First-principles data

Formula	Symmetry	Method	Remark	Magnetic moment [μB per atom]
TmSbO4	P-1	DFT-r2SCAN	4f moments left out	0.00
CaCd15Be8O24	P1	r2SCANh	-	0.00
orthorhombic Lu7Ru2Te2	Imm2, orthorhombic	DFT-r2SCAN	the magnetic order is undecided	0.00
tetragonal Ta8Ru	I4/mmm, tetragonal	r2SCAN+rVV10	-	0.00
tetragonal PdPt8	I4/mmm, tetragonal	DFT-r2SCAN	the magnetic order is undecided	0.32
monoclinic Tl2MgF8	C2/m, monoclinic	r2SCAN+rVV10	-	0.00
tetragonal Hf7Sn8VF48	I4/mmm, tetragonal	r2SCAN0	the magnetic order is undecided	0.02
monoclinic LaY7Ni4F32	Cm, monoclinic	r2SCAN+U	the magnetic order is undecided	0.00
tetragonal Al32BiSb15P16	I-4, tetragonal	HSEsol	-	0.00
triclinic TaV2O6	P1, triclinic	DFT-HSE06	the magnetic order is undecided	0.33
tetragonal InSe	I4/mcm, tetragonal	r2SCAN+rVV10	-	0.00
hexagonal FeInO3	-	r2SCAN+rVV10	-	0.00
orthorhombic Ba3AlAs3	Cmce, orthorhombic	r2SCAN+rVV10	-	0.00
Cu2Ag	I4/mmm	DFT-r2SCAN	-	0.00
AgMgGaSe3	Cm	DFT-HSE06	-	0.00
rock-salt GeSe	Fm-3m, cubic	DFT-r2SCAN	-	0.00
orthorhombic UWO5	P2221, orthorhombic	DFT-r2SCAN	-	0.00
orthorhombic LaHf2F11	Ibam, orthorhombic	DFT-r2SCAN	-	0.00
RbAg3Al2	Cmcm	BEEF-vdW	-	0.00
Sr2CeIrO6	P21/c	r2SCANh	-	0.10
monoclinic BaSr2Y2Cu2PtO10	Cm, monoclinic	r2SCAN+rVV10	-	0.00
monoclinic Cu32Cd15CrO64	C2, monoclinic	r2SCAN+U	the magnetic order is undecided	0.03
monoclinic Ba2SrIrO6	C2/m, monoclinic	r2SCAN+rVV10	-	0.00
Pr2Ti2O7	P21	DFT-HSE06	4f moments left out	0.00
cubic Sc2OsAu	Fm-3m, cubic	r2SCAN+rVV10	-	0.00
tetragonal TaMnPt6	P4/mmm, tetragonal	DFT-r2SCAN	-	0.62
NaCl-type BaTe	-	r2SCAN+rVV10	-	0.00
Ta2ReS6	Cm	optB86b-vdW	-	0.00
orthorhombic Ge2N3H	Cmc21, orthorhombic	r2SCAN+rVV10	-	0.00
orthorhombic La3SnSi	Cmmm, orthorhombic	r2SCAN+rVV10	-	0.00
Cs2WF7	Pnma	r2SCAN+U	the magnetic order is undecided	0.10
monoclinic Li3CrV2O6	C2/m, monoclinic	r2SCAN+U+rVV10	-	0.00